Simulation summary

formula  space group  case  method  remark  result
ordered CdSnAs0.5P1.5  C2, monoclinic  As_{Cd}[0], 32-atom cell  DFT-HSE06  doubtful: the step to a band edge, which was taken from another method's bands, may not hold here  calculated energy gap between occupied and unoccupied states 0.000 eV
ordered GaTe0.5Se0.5  P6_3mc, hexagonal  2D form, 1 layer  DFT (LDA)  doubtful  electron affinity 4.31 eV
ordered Hf0.75Zr0.25Se1.5S0.5  -  2D form  rev-vdW-DF2  -  harmonic average of the effective mass of holes over crystal directions 0.188 m_e; E_mix (reference: Hf3ZrS8 and Hf3ZrSe8 sheets of the same type) -2.815 meV per atom
Re3N (rhenium nitride)  P-6m2, hexagonal  (11-20) slab, 4.2 Å film  rev-vdW-DF2  -  calculated bandgap energy 0.00 eV
HfSiO4  F-43m  Ga substituting for Si, 1 in 4  DFT-PBEsol  -  lattice parameter along the a axis 8.310 Å; average nearest-neighbor distance at the 4-coordinate dopant site 1.815 Å; relative change in mean atomic volume 4.261 %
ordered RhGe0.5Si0.5  Pmn2_1, orthorhombic  -  PET-OMat-S (machine-learned potential)  -  mean atomic volume 14.8 A^3/atom
GeSi4C (11-20) surface  P3m1, trigonal  5.5 Å film  DFT-PBE  -  E_vac − EF 4.84 eV
wurtzite aluminum phosphide (10-10) surface  P6_3mc, hexagonal  16.7 Å film  PET-MAD-S 1.6 (machine-learned potential)  -  surface energy γ 0.89 J m-2